DD-r2SCAN gives a complex of N at a substitutional site and As at a substitutional site (NGe–AsGe) in Ge-I (in its lowest form at each charge) a relaxation volume in charge state 0 of -18.6 Å^3, a strain derivative of the formation energy in charge state 0 under tensile biaxial strain in the (001) plane of 111 meV/%, a dE_f/dε for uniaxial stress ∥ [110] (ε > 0 in tension, q = 0, min. over orientations) of -18 meV/% and a strain derivative of the defect formation energy for uniaxial stress along [110] (tensile strain positive), charge state 0, maximum over defect orientations of 127 meV/%. HSE06 predicts that a complex of Ge at the Al position and Ca at the Al position (GeAl–CaAl) in wurtzite AlN (in its lowest form at each charge) (remark: not checked against measurements) has a relaxation volume in charge state +1 with the Fermi level at the valence band maximum of 12.5 Å^3, a relaxation volume of the defect with charge +1, electron chemical potential at the CBM of 19.5 Å^3, a gradient of formation energy against tensile biaxial strain, (001) plane, charge +1, p-type limit (EF at VBM) of -173 meV/%, a strain derivative of the defect formation energy for uniaxial stress along [100] (tensile strain positive), charge state +1, EF at the VBM, minimum over defect orientations of -72 meV/% and a strain coefficient of the formation energy (tension positive) for uniaxial loading along [100] with free lateral relaxation, most positive over orientations, charge +1, Fermi level at EV of -55 meV/%. PBEsol predicts that Pt in an interstitial position (Pt_i) in cubic Y2O3 (in the lowest form on its migration path) (remark: a rival form or path lies close; not checked against measurements) has a relaxation volume in charge state +2 with the Fermi level at the valence band maximum of 13.7 Å^3 and a relaxation volume of the defect with charge +2, electron chemical potential at the CBM of 21.9 Å^3. PBEsol gives Pt in an interstitial position (Pt_i) in HfSiO4 (I4_1/amd, tetragonal) (in the lowest form on its migration path) (remark: not checked against measurements) a relaxation volume in charge state +2 with the Fermi level at the valence band maximum of 12.1 Å^3 and a relaxation volume of the defect with charge +2, electron chemical potential at the CBM of 19.4 Å^3.